Task: estimate the r²SCAN ΔSCF on r²SCAN+rVV10 geometries result for a surface Ir atom (bonded to 9 Ir, and to N of the adsorbate; 0.1 Å above the adsorbate-free surface's top heavy atom) beside intact adsorbed HNMe2 on Ir(111) (clean surface) (adsorbate coverage of 0.98 per nm²) (remark: its lab check passed, but had no case like this).
Answer: Ir 4f7/2 XPS peak position on a Fermi-referenced binding-energy scale calibrated with one measured line 60.70 eV, iridium 4f7/2 core-electron binding energy shift (ΔCEBE) from the same level in the substrate -0.11 eV, initial-state contribution to the Ir 4f7/2 core-level shift relative to the substrate peak -0.21 eV and final-state contribution to the Ir 4f7/2 core-level shift relative to the substrate peak 0.10 eV